Simulation summary

Calculations on the N–Si complex (N_i–Si_Al) in wurtzite AlN (space group P6_3mc) (charge +1, spin 1/2, about Cs symmetry, nucleus: N with 1 N at 1.35 Å, 1 Si at 1.70 Å and 3 Al at 2.17 to 2.24 Å, part of the defect and with the most spin) with PBEsol on HSE06 geometries yield an isotropic ¹⁴N hyperfine coupling a of 8.65 MHz, an axial ¹⁴N hyperfine coupling b (A∥ = a + 2b) of 22.3 MHz, a quadrupole coupling eQVzz/h of ¹⁴N of -4.10 MHz and a net spin on the atom (in its Voronoi cell) of 0.434 electrons.